Calculated properties

| formula | system | theory | closest intermolecular Cl···Cl contact [Å] |
|---|---|---|---|
| solid C3H9B3Cl9N3Si3 (SMILES Cl[Si](Cl)(Cl)CB1NB(C[Si](Cl)(Cl)Cl)NB(C[Si](Cl)(Cl)Cl)N1) | molecular solid, R3c, 2 f.u. per primitive cell | rev-vdW-DF2 | 3.59 |